Calculated properties

| Formula | Symmetry | System | Functional | Remark | Result |
|---|---|---|---|---|---|
| Sr2ZnGa4Al3 | P-4m2 | neutral Sr vacancy, 30-atom cell | r²SCAN | - | N(E) within ~0.4 eV of E$_F$ 0.301 states/eV per atom |
| NbWV2S8 | P3m1 | neutral S vacancy (site 6 of 8), 36-atom cell | rVV10 | - | N(E) within ~0.4 eV of E$_F$ 0.470 states/eV per atom; spin polarisation near the Fermi level -6.24 %; net spin magnetisation per cell 4.434 μB; largest atomic spin magnetic moment 0.824 μB |
| La$_2$Au$_4$CuGa$_3$ | P$\bar{4}$m2 | - | rSCAN | - | N(E) within ~0.4 eV of E$_F$ 0.521 states/eV per atom |
| Sc$_6$NbO$_{12}$ | R$\bar{3}$ | - | rev-vdW-DF2 | - | N(E) within ~0.4 eV of E$_F$ 0.600 states/eV per atom |
| Zr$_2$Pd$_4$ZnAl | P$\bar{3}$m1 | substitutional In on the Pd site (next to 4 Pd, 3 Zn and 4 Zr), 1 out of 16 | BLYP | - | N(E) within ~0.4 eV of E$_F$ 0.603 states/eV per atom |
| ordered Ge$_{1.5}$Si$_{3.5}$C | P3m1 | neutral native C interstitial, 36-atom simulation cell | r²SCAN | doubtful: the cells may differ in a second way, such as a distortion that only some of them made, so their differences needn't come from the stated change | N(E) within ~0.4 eV of E$_F$ 0.123 states/eV per atom |
| Fe$_6$AlGe | P4/mmm | substitutional Si on the Ge site, 1 out of 4 | PBEsol | - | N(E) within ~0.4 eV of E$_F$ 0.721 states/eV per atom; spin polarisation near the Fermi level -42.47 %; net spin magnetisation per cell 52.85 μB; largest atomic spin magnetic moment 2.316 μB |
| AuCu$_3$Sn$_2$Bi$_2$ | P3m1 | neutral Au on the Cu site (next to 1 Au, 1 Cu and 6 Sn), 32-atom simulation cell | r²SCAN+SOC | - | N(E) within ~0.4 eV of E$_F$ 0.396 states/eV per atom |
| CaMg$_3$Zn$_8$ | Cm | - | HSE06 | - | N(E) within ~0.4 eV of E$_F$ 0.266 states/eV per atom |
| Nb$_3$SnS$_6$ | P6$_3$22 | neutral native Nb interstitial, 40-atom simulation cell | LDA | - | N(E) within ~0.4 eV of E$_F$ 0.315 states/eV per atom |
| Y$_4$ScAs$_5$ | I4/m | - | r²SCAN | - | N(E) within ~0.4 eV of E$_F$ 0.090 states/eV per atom |
| TaRhCu$_2$ | I$\bar{4}$m2 | - | HSE12s | - | N(E) within ~0.4 eV of E$_F$ 0.469 states/eV per atom |
| Ca$_6$Pd$_5$Ag | Cmmm | neutral Pd vacancy defect (site 3 of 3), 36-atom simulation cell | HSE12s | - | N(E) within ~0.4 eV of E$_F$ 0.312 states/eV per atom |
| Ti$_3$VSi$_8$ | C2 | substitutional Al on the Si site (site 5 of 6), 1 out of 24 | r²SCAN | - | N(E) within ~0.4 eV of E$_F$ 0.316 states/eV per atom |
| PbO$_2$ | Pnma | - | r²SCAN | - | N(E) within ~0.4 eV of E$_F$ 0.537 states/eV per atom |
| Fe2ZnGa | P4/mmm | - | MGGAC | - | N(E) within ~0.4 eV of E$_F$ 0.493 states/eV per atom; spin polarisation near the Fermi level -35.33 %; largest atomic spin magnetic moment 2.806 μB |
| Ta$_2$WMoN$_4$ | P3m1 | substitutional P on the N site (next to 6 Ta), 1 out of 16 | SOGGA | - | N(E) within ~0.4 eV of E$_F$ 0.307 states/eV per atom |
| D019 MoCo$_3$ | P6$_3$/mmc | substitutional Ir on the Mo site, 1 out of 6 | PBEsol+SOC | - | N(E) within ~0.4 eV of E$_F$ 1.111 states/eV per atom; net spin magnetisation per cell 8.167 μB; largest atomic spin magnetic moment 0.559 μB; largest single-atom μ$_{orb}$ (magnitude) 0.035 μB |
| Nb$_3$V$_2$CN$_4$ | P3m1 | - | HSE06 | - | N(E) within ~0.4 eV of E$_F$ 0.291 states/eV per atom |
| SrIrCoSi$_2$ | I$\bar{4}$m2 | substitutional Rh on the Co site, 1 out of 5 | r²SCAN+rVV10 | - | N(E) within ~0.4 eV of E$_F$ 0.341 states/eV per atom |
| IrWO$_5$ | Pm | - | r²SCAN | - | N(E) within ~0.4 eV of E$_F$ 0.246 states/eV per atom |
| CoAg$_2$Al$_2$ | I4mm | - | r²SCAN | - | N(E) within ~0.4 eV of E$_F$ 0.376 states/eV per atom; spin polarisation near the Fermi level -21.50 %; largest atomic spin magnetic moment 1.252 μB |
| FeCo$_5$Ga$_6$ | C2/m | - | r²SCAN+SOC | - | N(E) within ~0.4 eV of E$_F$ 0.398 states/eV per atom |
| VMoS$_3$Se | Cm | - | r²SCAN+D3(BJ) | - | N(E) within ~0.4 eV of E$_F$ 0.222 states/eV per atom; spin polarisation near the Fermi level -45.86 %; largest atomic spin magnetic moment 0.990 μB |
| BaPt$_2$In | P6$_3$/mmc | substitutional Sr on the Ba site, 1 out of 8 | HISS | doubtful | N(E) within ~0.4 eV of E$_F$ 0.303 states/eV per atom |
| La2Ir4GeAs3 | P-4m2 | Sn substituting for Ge, 1 in 4 | PBEsol | - | N(E) within ~0.4 eV of E$_F$ 0.533 states/eV per atom |
| Cu$_3$ZnTe$_4$ | P$\bar{4}$3m | neutral O at an interstitial site, 32-atom simulation cell | r²SCAN | - | N(E) within ~0.4 eV of E$_F$ 0.540 states/eV per atom |
| ScTe | P6$_3$/mmc | substitutional B on the Te site (site 2 of 2), 1 out of 16 | HSE06 | - | N(E) within ~0.4 eV of E$_F$ 0.445 states/eV per atom |
| Mg$_6$ZnGa | Amm2 | neutral Zn vacancy defect, 32-atom simulation cell | AM05 | - | N(E) within ~0.4 eV of E$_F$ 0.383 states/eV per atom |
| Sc$_3$NiZn$_2$ | C2/m | substitutional Pt on the Ni site, 1 out of 4 | HSE06 | - | N(E) within ~0.4 eV of E$_F$ 0.508 states/eV per atom |
| Ta$_2$VMoC$_2$ | P3m1 | neutral native C interstitial, 24-atom simulation cell | r²SCAN+SOC | - | N(E) within ~0.4 eV of E$_F$ 0.412 states/eV per atom |
| Fe$_6$Cr$_2$MoMn$_3$ | Immm | - | AM05 | - | N(E) within ~0.4 eV of E$_F$ 1.106 states/eV per atom; spin polarisation near the Fermi level 39.41 %; largest atomic spin magnetic moment 2.343 μB |